Simulation summary

AuCClO in Cmcm by r²SCAN+rVV10 → mean atomic volume 20 Å^3/atom
Cu5MnBr12 in C2/m by r²SCAN+U+rVV10 → E_hull 13 meV per atom, crystal density 4.88 g cm⁻³